Computed values

Compound, Symmetry, System, Method, Remark, Result
monoclinic PdReO4, P2_1/c, -, DFT-r2SCAN, -, "near-Fermi-level density of states (DOS, window half-width ≈ 0.4 eV) 0.397 states/eV per atom"
T′-lanthanum cuprate, -, -, optB88-vdW, -, "near-Fermi-level density of states (DOS, window half-width ≈ 0.2 eV) 0.176 states/eV per atom"
orthorhombic CrTi2CN2, Fmm2, external pressure of 8 GPa, DFT-r2SCAN, -, net magnetic moment μ 0.00 μ_B/atom
cubic Cu5La, F-43m, -, AM05, -, "near-Fermi-level density of states (DOS, window half-width ≈ 0.2 eV) 0.481 states/eV per atom"
rhombohedral Y2Zn3O6, R3m, -, GW (G0W0 from HSE06), -, calculated energy gap 3.55 eV
TiAuNiGa, F-43m, -, DFT-HSE06, doubtful: it includes the strain energy of another functional's geometry, heat of formation -0.40 eV/atom
orthorhombic MoNb2O8, Cmm2, (001)-plane biaxial strain: +2%, DFT-r2SCAN, -, atomic volume 14.4 Å^3/atom
tetragonal CuMn2Ge, P4/mmm, 90° spin-spiral state, DFT (LDA), -, net magnetic moment μ 0.00 μ_B/atom
tetragonal SFMO, I4/mmm, -, BEEF-vdW, -, "near-Fermi-level density of states (DOS, window half-width ≈ 0.4 eV) 0.207 states/eV per atom; spin polarization near the Fermi level -90.21 %; max. atomic spin moment ms 3.743 μB"
tetragonal Al6Ni4PtIr, I4mm, -, optB88-vdW, -, heat of formation -0.75 eV/atom
rhombohedral Na3LaSe3, R-3, -, r2SCANh, -, calculated energy gap 3.73 eV
rhombohedral IrY6S12, R-3, -, DFT-r2SCAN, -, ρ 4.221 g/cm³; mean nearest-neighbour distance 2.566 angstrom; lattice constant a 11.66 angstrom; unit-cell edge length c 11.12 angstrom